DFT results

PBEsol (partly with r2SCAN force constants) + T-matrix and Boltzmann transport run on 3C-SiC (space group F-43m), Zr on Si's site, neutral (remark: the same calculation in r2SCAN missed its lab check; may not be converged in the phonon mesh; from a small supercell, whose images affect the defect strongly) finished: threshold defect concentration (lowering the lattice thermal conductivity at 300 K by 10%) = 1.6e+18 cm⁻³, threshold defect concentration (lowering the lattice thermal conductivity at 300 K by 50%) = 5e+19 cm⁻³